Calculated properties

| formula | symmetry | case | functional | remark | result |
|---|---|---|---|---|---|
| pilsenite (Bi₄Te₃) | - | (101̄4) surface, top layer a half-occupied layer of Te, then Bi | r2SCAN+rVV10 | - | isotropic part of the surface stress tensor (positive for tension) 0.3 N/m |
| In₂BiTe₄(1 0 0) surface | P4/nnc, #126 | top layer Te, then Te and BiIn₂, from the bulk band edges | r2SCAN+rVV10 | - | IP 5.71 eV |
| indium phosphide | - | complex of Be on the In site and O on the P site | r2SCAN | - | Eb ((Be_{In}-O_{P})⁰ formed from Be_{In}⁻ + O_{P}⁺, energy cost of separating the pair) 0.63 eV |
| AlCd₂AgSe₄(1 1 0) surface | I4̄2m, #121 | top layer Se, then 2 Cd and, on the other side, top layer AgAlSe₂, then Se | r2SCAN+rVV10 | - | surface energy γ̄ (mean of top and bottom surfaces) 0.52 J/m^2; mean direction-averaged surface stress (tensile positive) 0.5 N/m |
| Na₂LiN₃H₆ | P4₂/m, #84 | N vacancy, 8k position, (x, y, z) = (0.2, 0.72, 0.34), host decomposition products as atomic reservoirs | r2SCAN with HSE06 band edges | further charges may be stable | formation energy at the VBM for charge state +1 -1.91 eV; formation energy at the VBM for charge state 0 2.05 eV |
| strontium yttrium oxide | Cmcm, #63 | Y vacancy | HSE06 | - | ε(2-/3-) − Ev 1.63 eV; Ec − ε(2-/3-) 3.07 eV |
| Li6NBr3 | Ibca | Mg on Li's site, site 16f at 0.18 0.14 0.69, in the growth that favours it most | r2SCAN with HSE06 band edges | - | defect formation energy at mid-gap 0.83 eV |
| MoSmO₄Cl | C2/m, #12 | neutral Mo vacancy, Mo-rich conditions | r2SCAN | - | change in net magnetisation with 4f moments omitted 0.0 Bohr magnetons |
| polar orthorhombic hafnium oxide | Pca2₁, #29 | complex of La on the Hf site and Sc on the Hf site | r2SCAN | - | metastable ε(-/2-) − Ev 0.51 eV |
| InAgSeS | Cc, #9 | antisite In on the Ag sublattice | HSE06 | further charges may be stable | ε(2+/+) − Ev 1.16 eV; Ec − ε(2+/+) 0.06 eV; ε(+/0) − Ev 1.21 eV; Ec − ε(+/0) 0.01 eV |
| Ba3ThSe5S2 | Imm2 | Th vacancy | r2SCAN+rVV10 with HSE06 band edges | further charges may be stable | ε(2+/+) − Ev 0.34 eV; Ec − ε(2+/+) 2.14 eV; ε(+/0) − Ev 0.71 eV; Ec − ε(+/0) 1.77 eV; ε(0/-) − Ev 0.93 eV; Ec − ε(0/-) 1.56 eV |
| VNb₆Rb₂Cl₁₈(112̄0) surface | R3̄, #148 | top layer a half-occupied layer of Cl, then 2 Cl, Cl, Nb, a half-occupied layer of Cl and NbCl | r2SCAN+U | - | energy of occupied surface states above the valence band maximum 0.14 eV; isotropic part of the surface stress tensor (positive for tension) 0.3 N/m |
| bixbyite indium oxide | Ia3̄, #206 | complex of Al on the In site and W on the In site | HSE06 | shallow levels aren't counted | stable charge state for all Fermi levels in the gap 3 e |
| MnCaC | P4/nmm, #129 | - | r2SCAN+rVV10 | - | total magnetic moment per atom 0.00 Bohr magnetons per atom |
| ordered In₀.₅Al₀.₅Sb | I4̄2d, #122 | antisite Sb on the In sublattice, under the most favorable growth conditions for the defect | r2SCAN+rVV10 with HSE06 band edges | further charges may be stable | defect formation energy at mid-gap 1.40 eV |
| wurtzite-stannite MnCu₂SiSe₄(1 2 0) surface | - | top layer CuSe, then MnSe and Se | r2SCAN | - | site-projected magnetic moment of the outermost Mn atoms 4.25 Bohr magnetons |
| weberite-type NbGd₃O₇ | Cmcm, #63 | neutral O vacancy, 16h site at (0.2, 0.38, 0.53), O-rich conditions | r2SCAN | - | formation enthalpy 5.61 eV |
| Ba7Zr(BO3)6 | R-3 | O vacancy, site 18f at 0.04 0.87 0.17 | DD-RSH-CAM | - | ε(2+/+) − Ev 4.39 eV; Ec − ε(2+/+) 3.44 eV; ε(+/0) − Ev 4.88 eV; Ec − ε(+/0) 2.95 eV; ε(0/-) − Ev 6.84 eV; Ec − ε(0/-) 0.99 eV |
| NbSbO4 | Pna21 | N on O's site, site 4a at 0.15 0.83 0.84 | HSE06 | - | ε(0/-) − Ev 0.78 eV; Ec − ε(0/-) 2.95 eV |
| Al₂BiS₄(1 0 1) surface | P4/nnc, #126 | top layer a half-occupied layer of S, then a half-occupied layer of Al, a half-occupied layer of S, S, Al, S and Bi | r2SCAN | - | surface energy γ 0.44 J/m^2 |
| laitakarite (Bi₄Se₃) | - | Al as a dilute alloying solute | r2SCAN+rVV10 | it replaces Bi; with a chemical potential of 0.0 eV for the replaced atom | impurity solution energy relative to its pure element -0.55 eV |
| ScSbTe₃(1 0 2) surface | Pnma, #62 | top layer Sb (out of SbTe₃), then Te, 2 Te (out of SbTe₃), Sc and Te, from the bulk band edges | r2SCAN+rVV10 | - | EA 3.69 eV |
| CaMgP2O7 | P-1 | V on Mg's site | r2SCAN with HSE06 band edges | further charges may be stable | number of unpaired spins in charge state +2 1; number of unpaired spins in charge state +1 2; number of unpaired spins in charge state 0 3; number of unpaired spins in charge state -3 2 |
| Ga₄Pt₃La(1 0 2) surface | P4/mmm, #123 | top layer Ga, then PtGa | r2SCAN | - | isotropic part of the surface stress tensor (positive for tension) 1.1 N/m |